{"compound": "InAl₂Ga₃N₆ (indium aluminum gallium nitride)", "space_group": "Cm, no. 8", "method": "r2SCAN+D3(BJ)", "remark": "doubtful: it includes the strain energy of another functional's geometry", "excess enthalpy over a mechanical mixture of Cm InGa₅N₆ and Cm InAl₅N₆ [meV/atom]": -4.554}